We ran r²SCAN+rVV10 on Pnma NiGe(001) on P63/mmc BN(0001) and found that its shortest distance across is 3.17 Å and its interface dipole is 0.658 eV.